formula & symmetry & system & experiment & theory & result \\
\hline
VWSe4 & P-6m2 & - & - & r²SCAN & enthalpy of formation -0.73 eV atom⁻¹ \\
Nd2CoSb4 & P-4m2 & - & - & r2SCAN+rVV10 & volume per atom 26.4 Å³/atom \\
TlNO3-III & Pnma & - & density 5.55 g/cm³ (orthorhombic) & r²SCAN & crystal density 5.87 g/cm³; signed distance to the hull of all other phases (positive above) -80 meV atom⁻¹; cohesive energy per atom 3.67 eV atom⁻¹ \\
AgCuIn2Te2S2 & C2 & - & - & HSE & calculated minimum direct band gap 0.92 eV; calculated band gap including spin-orbit coupling 0.79 eV \\
CaGdZn4 & Imm2 & - & - & r²SCAN & crystal density 6.24 g/cm³; signed distance to the hull of all other phases (positive above) 3 meV atom⁻¹; cohesive energy per atom 2.35 eV atom⁻¹; density of states at the Fermi level 0.60 per eV per atom \\
Ir7Zn & Fm-3m & - & - & r²SCAN & compression modulus 339 GPa \\
Ti2V3C4 & C2/m & - & - & LDA & magnetization M 0.00 μB per atom \\
W3CoB3 & Cmcm & (130) surface & - & the study of adsorption in HSE06 (starting from r2SCAN's structures) & E_ads(O) from HSE06 -1.452 eV \\
MnAlCl6 & C2 & - & - & r2SCAN+rVV10 & volume per atom 22.6 Å³/atom \\
Zr3Te & I-4 & - & - & r2SCAN+rVV10 & crystal density 7.32 g/cm³; signed distance to the hull of all other phases (positive above) -21 meV atom⁻¹; cohesive energy per atom 5.71 eV atom⁻¹; density of states at the Fermi level 0.70 per eV per atom \\
HoScO3 (holmium scandium oxide) & Pnma & - & - & r²SCAN & compression modulus 182 GPa \\
Y2PdGe & P21/m & - & - & r2SCAN+rVV10 & enthalpy of formation -0.98 eV atom⁻¹ \\
CaGa5 & P6/mmm & (11-21) surface & - & LDA & vacuum work function 4.22 eV \\
L21 PrAg2In & - & (110) slab & - & the study of adsorption in BEEF-vdW (on RPBE's structures) & standard deviation of the oxygen adsorption energy over the BEEF-vdW ensemble 0.24 eV \\
CaPtSn & Pnma & - & - & r²SCAN & crystal density 8.75 g/cm³; signed distance to the hull of all other phases (positive above) -81 meV atom⁻¹; cohesive energy per atom 4.68 eV atom⁻¹; density of states at the Fermi level 0.38 per eV per atom \\
CuInSnS4 & P4_322 & - & - & r2SCAN+rVV10 & volume per atom 20.5 Å³/atom \\